Hf2V3Co [R-3m] by DFT-LDA => electronic DOS in a window of about ±0.2 eV centered on the Fermi energy 0.843 states/eV per atom
Cd4IrAuIn2 [P-6m2] by vdW-DF-cx => electronic DOS in a window of about ±0.2 eV centered on the Fermi energy 0.255 states/eV per atom
Ti2GaC [R3m] by r2SCAN meta-GGA => electronic DOS in a window of about ±0.2 eV centered on the Fermi energy 0.292 states/eV per atom, mean Fermi velocity ⟨vF⟩ 4.760 10⁵ m/s
TiMo4Ge3 [I4/mmm], on the lattice of TiRu4Ge3 by r2SCAN meta-GGA => electronic DOS in a window of about ±0.2 eV centered on the Fermi energy 0.824 states/eV per atom, GH 75.20 GPa, Young's modulus (Voigt–Reuss–Hill average) 208.2 GPa, elastic stiffness c11 471.6 GPa, elastic stiffness c12 140.7 GPa, elastic stiffness c13 285.6 GPa
GdScP2 [R-3m] by DFT (PBEsol) => electronic DOS in a window of about ±0.2 eV centered on the Fermi energy 0.136 states/eV per atom, spin polarization near the Fermi level 8.04 %, maximum local spin moment 6.789 μB
ThSi2-type plutonium disilicide by DFT-LDA (remark: not the ground state) => electronic DOS in a window of about ±0.2 eV centered on the Fermi energy 2.441 states/eV per atom, spin polarization near the Fermi level 76.55 %, maximum local spin moment 4.716 μB
L12 FePt3 [Pm-3m], +0.8% uniaxial strain along [111] by r2SCAN meta-GGA (remark: not the ground state) => electronic DOS in a window of about ±0.2 eV centered on the Fermi energy 0.755 states/eV per atom, mean Fermi velocity ⟨vF⟩ 4.172 10⁵ m/s, spin polarization near the Fermi level -26.21 %, maximum local spin moment 3.515 μB, E(ε) − E(0) 0.825 meV/atom, stress along the uniaxial loading direction (positive for tension) 2.294 GPa [experiment: unstrained FePt3 (Cu3Au type, Pm-3m): ordered moment = 3.3 μB (for Fe, 0 K, saturation moment)]
IrMn3Ag2 [Pm] by DFT (PBEsol) => electronic DOS in a window of about ±0.2 eV centered on the Fermi energy 0.718 states/eV per atom, spin polarization near the Fermi level -8.54 %, maximum local spin moment 3.651 μB
D019 WIr3, +6.75% shear strain between [11-20] and [1-100] by DFT (PBEsol) => electronic DOS in a window of about ±0.2 eV centered on the Fermi energy 0.554 states/eV per atom, E(ε) − E(0) 47.60 meV/atom, shear stress component 15.51 GPa
Y3CuSe6 [P-1], +3% uniaxial strain along [001] by optB88-vdW => electronic DOS in a window of about ±0.2 eV centered on the Fermi energy 0.333 states/eV per atom
ZnBi2O6 [C2] by BEEF-vdW (remark: doubtful: the average over energy may be far from the value at the Fermi level itself, and can even change the other way) => electronic DOS in a window of about ±0.2 eV centered on the Fermi energy 0.177 states/eV per atom
ScTiP2 [R-3m], on the lattice of ScHfP2 by PBEsol+SOC => electronic DOS in a window of about ±0.2 eV centered on the Fermi energy 0.557 states/eV per atom, mean Fermi velocity ⟨vF⟩ 4.019 10⁵ m/s
NbAu [P4/mmm] by optB88-vdW => electronic DOS in a window of about ±0.2 eV centered on the Fermi energy 0.890 states/eV per atom, mean Fermi velocity ⟨vF⟩ 5.204 10⁵ m/s
Al5AsSe4 [Immm] by DFT (PBEsol) => electronic DOS in a window of about ±0.2 eV centered on the Fermi energy 0.312 states/eV per atom
SnSeTe [P21/m] by optB88-vdW => electronic DOS in a window of about ±0.2 eV centered on the Fermi energy 0.167 states/eV per atom
Ca2RhZnO6 [C2/m], at 5 GPa by DFT-LDA => electronic DOS in a window of about ±0.2 eV centered on the Fermi energy 0.656 states/eV per atom, spin polarization near the Fermi level -1.11 %, maximum local spin moment 0.685 μB
Y8ON [C2] by r2SCAN meta-GGA => electronic DOS in a window of about ±0.2 eV centered on the Fermi energy 1.305 states/eV per atom
TaRuFeTl [F-43m] by r2SCAN meta-GGA => electronic DOS in a window of about ±0.2 eV centered on the Fermi energy 0.267 states/eV per atom, mean Fermi velocity ⟨vF⟩ 1.927 10⁵ m/s, GH 96.08 GPa, Young's modulus (Voigt–Reuss–Hill average) 252.0 GPa, elastic stiffness c11 330.9 GPa, elastic stiffness c12 168.8 GPa
palladium sulfide [P63/mmc], +2% biaxial strain in the (0001) plane, other dimensions held by DFT (PBEsol) => electronic DOS in a window of about ±0.2 eV centered on the Fermi energy 0.528 states/eV per atom, E(ε) − E(0) 11.15 meV/atom, mean biaxial stress (tension positive) 5.556 GPa
Ti2Ta2Cr2C3 [C2/m] by rSCAN => electronic DOS in a window of about ±0.2 eV centered on the Fermi energy 0.385 states/eV per atom
La2AlO2 [I4/mmm] by HSEsol+SOC => electronic DOS in a window of about ±0.2 eV centered on the Fermi energy 0.729 states/eV per atom
ZrCoNi6 [P4/mmm] by PBEsol+SOC => electronic DOS in a window of about ±0.2 eV centered on the Fermi energy 1.269 states/eV per atom, maximum local spin moment 1.886 μB, maximum absolute site-resolved orbital moment m_orb 0.135 μB
Ir2PtNi [Pmm2] by HSE06 hybrid DFT => electronic DOS in a window of about ±0.2 eV centered on the Fermi energy 0.807 states/eV per atom, mean Fermi velocity ⟨vF⟩ 4.441 10⁵ m/s
Co4Ga [I4/m], -1.2% biaxial strain in the (001) plane by DFT (PBEsol) => electronic DOS in a window of about ±0.2 eV centered on the Fermi energy 1.332 states/eV per atom, spin polarization near the Fermi level -64.81 %, maximum local spin moment 1.316 μB, spin-orbit-induced magnetic anisotropy energy (positive for an easy axis) 0.120 meV/atom, K_MCA (> 0 for an easy axis) 1.791 MJ/m³, M_orb for the most magnetic atomic species 0.068 μB